First-principles data

Formula, Symmetry, Theory, Result, measured
Ta3RuAl2C, Fd-3m, r²SCAN, states at Fermi level with spin-orbit coupling 0.31 per eV per atom; cohesive energy with spin-orbit coupling 6.92 eV/atom, -
K2UO2F4, C2/m, r²SCAN, nearest neighbours (U–O) 1.81 Å; nearest neighbours (U–F) 2.20 Å; nearest neighbours (K–F) 2.74 Å, -
RaUAs2, R-3m, r2SCAN+rVV10, net moment 0.5 μB per atom, -
La5Ir2AuIn2, P4/mbm, r²SCAN, permittivity at 633 nm (ε1) -2.5; permittivity at 633 nm (ε2) 16, -
PbZnSn2Cl8, P-1, r2SCAN with spin–orbit coupling, valence spin splitting 0.00 meV; valence spin splitting coefficient α 0.00 eV Å; conduction spin splitting 0.00 meV; conduction spin splitting coefficient α 0.00 eV Å, -
Sr2BiGaSe5, Cmc21, r2SCAN+rVV10, mean electron mass 0.25 electron masses, -
TiI2Cl, Amm2, r2SCAN+U+rVV10, "sizes of spin moments (with spin-orbit coupling, Ti) 0.80 μB", -
MnPSe3, R-3, r2SCAN+rVV10, mean Bader charge (Mn) 1.16 e; mean Bader charge (P) 0.42 e; mean Bader charge (Se) -0.52 e, -
BaMg7Zn5, Imm2, r²SCAN, reflectance (450 nm) 77 %; reflectance (550 nm) 80 %; reflectance (633 nm) 79 %; reflectance (650 nm) 79 %, -
Rb2KAlF6, Fm-3m, r²SCAN, shear modulus 21.7 GPa; Young's modulus 56.2 GPa; Poisson ratio 0.29; density 3.60 g/cm³; hydrostatic bulk modulus 45.2 GPa; universal anisotropy index 1.1, "density = 3.554 g/cm³ (elpasolite, single crystal, 293 K, X-ray density, single-crystal X-ray diffraction)"
LiMnCl3, R-3, r2SCAN+U, energy above hull 13 meV/atom; density 2.70 g/cm³, -
Na2CaAsF, P4/mmm, r²SCAN, nearest neighbours (Na–F) 2.22 Å; nearest neighbours (Ca–F) 2.41 Å; nearest neighbours (Ca–As) 3.13 Å, -